Calculated properties

## Cs$_{2}$Rb$_{2}$RhO$_{4}$ (C2/m)
DFT-r2SCAN results
Cs 5p orbital occupancy per atom: 5.9
band center ε_5p − E$_{VBM}$ of occupied Cs states: -8.56 eV
Rb 4p orbital occupancy per atom: 5.9
band center ε_4p − E$_{VBM}$ of occupied Rb states: -10.81 eV
Rh 4d orbital occupancy per atom: 7.0
band center ε_4d − E$_{VBM}$ of occupied Rh states: -3.28 eV